Simulation summary

[r2SCANh] Tl2SnO3 (space group Pnma): heat of formation = -1.3 eV/atom
[r2SCAN] CInZr3 (space group Pm-3m, cubic): mean atomic volume = 19 Å3/atom
[AMSET (on r2SCAN's bands)] spinel MgO4Rh2: electron mobility in the photodiode = 177.8 cm²/Vs, photodiode hole mobility μ_h = 8.1 cm²/Vs
[r2SCAN] Be3Ni4Si (space group R-3m, rhombohedral): bulk modulus B = 205 GPa
[r2SCAN+U with independent particles and r2SCAN+U's gap] Cu2CoSiO5 (space group C2/m): polarization anisotropy of the absorption onset = 0.31 eV, electronic contribution to the relative permittivity at the independent-particle level = 3.98, optical absorption coefficient α at 589 nm = 1.64 per μm, photovoltaic efficiency limit for an absorber thickness of 30 nm = 5.55 %
[r2SCAN+rVV10] InNbNd2O7 (space group Imma, orthorhombic): shear modulus μ = 87 GPa, Young's modulus E = 225 GPa
[DD-r2SCANH with spin-orbit coupling] GaO9V3 (space group C2/c, monoclinic): smallest vertical gap relative to the band gap E_g, both from DD-r2SCANH = 0.04 eV
[r2SCAN+rVV10] titanium aluminium carbide 312 (space group P6_3/mmc, hexagonal): heat of formation = -0.9 eV/atom
[r2SCAN] C4Hf3Ta (01-18) surface (space group R-3m, rhombohedral): surface energy = 1.8 J m⁻²
[r2SCAN] Ge8Ni7Pd (space group P-1, triclinic): shear modulus μ = 67 GPa, Young's modulus E = 174 GPa
[r2SCAN] NiPrZn (space group P-62m, hexagonal): mean atomic volume = 19 Å3/atom
[r2SCAN] FeCo3Al2 (space group P4/mmm): mean atomic volume = 11 Å3/atom
[r2SCAN] CaCu9Mg2 (space group P6_3/mmc, hexagonal): shear modulus μ = 47 GPa, Young's modulus E = 122 GPa
[r2SCAN] perovskite barium metastannate: theoretical density = 7.16 g cm⁻³, energy above the convex hull of competing phases = -36 meV atom⁻¹, cohesive energy = 5.23 eV/atom; vs expt.: density 7.24 g/cm³ (cubic, 298 K)
[r2SCAN] Ga3RuZr2 (010) surface (space group Cm, monoclinic): surface energy = 1.5 J m⁻²
[r2SCAN] Hf3Ir (space group I-42m, tetragonal): shear modulus μ = 33 GPa, Young's modulus E = 92 GPa
[r2SCAN+rVV10] Dy3GaO6 (space group Cmc2_1, orthorhombic): static dielectric constant ε_0 = 13
[rev-vdW-DF2] Ta2Te (space group P4/nmm): theoretical density = 12.57 g cm⁻³, energy above the convex hull of competing phases = -7 meV atom⁻¹, density of states at the Fermi energy = 0.81 per eV per atom
[HSE06] Ga5In3O12 (space group Ia-3d, cubic): calculated direct gap E_g^dir = 3.39 eV
[r2SCAN] Ni2Zn3Zr (space group Imm2, orthorhombic): heat of formation = -0.3 eV/atom
[r2SCAN] fergusonite lanthanum orthoniobate (010) surface: ionization energy = 7.2 eV
[Boltzmann equation in r2SCAN] Nb3Sb2Te5 (space group I-43m): coherence fraction κ_C/(κ_P + κ_C) at 300 K from r2SCAN BTE calculations = 2.00 %, max/min LTC anisotropy at 300 K (DFT-r2SCAN + BTE) = 1.00, lattice thermal conductivity along the least conductive direction at 300 K (BTE, r2SCAN) = 9.98 W/m·K, mean phonon Γ/ω at 300 K (r2SCAN BTE) = 0.50 %, mean phonon thermal conductivity at 300 K calculated with the r2SCAN functional = 9.98 W/m·K
[HSE06] CdMg3Te4 (space group P-43m, cubic), temperature: 300: largest eigenvalue of the κ_l tensor at 300 K (HSE06 + BTE) = 7.74 W/m·K, isotropic average of κ_l at 300 K in the absence of isotopic disorder (HSE06 Boltzmann transport calculation) = 7.96 W/m·K, τ_4ph⁻¹/τ_tot⁻¹ for heat-carrying phonons at T = 300 K (HSE06, Boltzmann equation) = 17.3 %, Λ at κ_cum/κ_L = 0.5 (HSE06 phonon BTE, 300 K) = 160.9 nm, lattice thermal conductivity along the a axis at 300 K from the Boltzmann transport equation with HSE06 = 7.74 W/m·K, BTE-calculated LTC along the b axis at 300 K using HSE06 = 7.74 W/m·K
[HSE06+D3] PbZrO3 (space group R-3): ω_max(Γ) in HSE06 without LO-TO splitting = 667 cm-1, relative contribution of the most intense peak to the total infrared intensity at the HSE06 level = 40 %, integrated molar absorption coefficient of the strongest IR line at the HSE06 level = 2434 km/mol per formula unit, ΣI_IR/V (all modes, HSE06) = 75.27 km/mol per Å³, strongest IR-active phonon frequency from the HSE06 hybrid functional = 381 cm-1
[HSE06] wurtzite cadmium(II) selenide (space group P6_3mc, hexagonal): calculated band gap = 1.6 eV; vs expt.: band gap 1.74 eV (hexagonal)
[HSE06] BeLa2O5Sr (space group Pna2_1, orthorhombic): heat of formation = -3.2 eV/atom
[r2SCAN+rVV10] Lu3Se2S2 (space group C2/m): bulk modulus B = 62 GPa
[r2SCAN] Hg3La2 (space group I4/mmm, tetragonal): theoretical density = 10.38 g cm⁻³, energy above the convex hull of competing phases = 47 meV atom⁻¹, cohesive energy = 2.39 eV/atom, density of states at the Fermi energy = 0.45 per eV per atom
[Boltzmann equation in r2SCAN, with Hg's mass set to 45] mercuric molybdate (space group C2/c, monoclinic), temperature: 300, mass of: Hg, mass: 45.0: directionally averaged κ_L at 300 K from the r2SCAN phonon BTE with one element's mass altered = 3.70 W/m·K, largest eigenvalue of κ_lat (r2SCAN, phonon BTE, T = 300 K, one element's mass altered) = 6.34 W/m·K, minimum over directions of the lattice thermal conductivity κ_l at 300 K from r2SCAN Boltzmann transport with mass substitution on one element = 1.89 W/m·K, lattice thermal conductivity anisotropy κ_max/κ_min at 300 K with one element's mass changed (BTE, r2SCAN) = 3.35, orientationally averaged lattice thermal conductivity κ_l at 300 K with monoisotopic elements and mass substitution on one species (Peierls–Boltzmann equation, r2SCAN) = 3.73 W/m·K, mean phonon Γ/ω at 300 K (r2SCAN BTE, atomic mass of one species altered) = 2.28 %
[r2SCAN] HfTi4N4 (space group C2/m): calculated band gap = 0.0 eV
[r2SCAN] Ga3Mn2 (space group P-3m1, trigonal) (remark: the magnetic order is undecided): maximum on-site magnetic moment = 3.40 μ_B, magnetisation μ_0M = 0.96 T, abs(P(E_F)) = 29 %, lowest energy among non-FM spin configurations, referenced to FM = 0.0 meV per magnetic atom
[HSE06] CdSbO3 (space group R3): calculated direct gap E_g^dir = 3.09 eV